ordered In0.5Ga0.5As (space group Pm, monoclinic) by DFT (PBEsol) => lattice constant a 9.912 Å, lattice constant b 4.145 Å, lattice constant c 9.931 Å
Ga2AlPAs2 (space group Pm), neutral P-on-Al antisite (next to 1 As and 3 P), 24-atom cell, from the pure elements by SevenNet-l3i5 (machine-learned potential) => defect formation energy 2.42 eV